{"formula": "Zr2Zn", "sg": "P63/mmc", "xc": "HSE06", "atomic volume [Å³/atom]": 20.2}
{"formula": "Ba2Te2Se3S", "sg": "Fmm2", "xc": "PBEsol", "atomic volume [Å³/atom]": 29.6}
{"formula": "Cu₂ZnBr₄", "sg": "P4̄2m", "xc": "LDA", "atomic volume [Å³/atom]": 23.1}
{"formula": "ZrSn₃S₆Se₂", "sg": "R3̄m", "xc": "PET-MAD-S 1.6 (machine-learned potential)", "atomic volume [Å³/atom]": 24.7}
{"formula": "PbHg₃ZnTe₅", "sg": "R3m", "xc": "r2SCAN", "atomic volume [Å³/atom]": 36.2}
{"formula": "Mo3W5", "sg": "I-4m2", "xc": "r2SCAN", "atomic volume [Å³/atom]": 15.8}
{"formula": "LiInTe2", "sg": "P-3m1", "xc": "MS1", "atomic volume [Å³/atom]": 27.0}
{"formula": "ScMoFe4", "sg": "F-43m", "xc": "OFR2", "remark": "doubtful", "atomic volume [Å³/atom]": 12.9}
{"formula": "Cu2VTe2S2", "sg": "Cmm2", "xc": "rev-vdW-DF2", "atomic volume [Å³/atom]": 24.4}
{"formula": "W₂NbB₂", "sg": "P4/mbm", "xc": "r2SCAN", "atomic volume [Å³/atom]": 11.8}
{"formula": "Sr₄Zn₂SbAsBi₂", "sg": "Cm", "xc": "PBEsol", "atomic volume [Å³/atom]": 31.2}
{"formula": "La2IrTe", "sg": "R-3m", "xc": "PET-OMat-S (machine-learned potential)", "atomic volume [Å³/atom]": 30.5}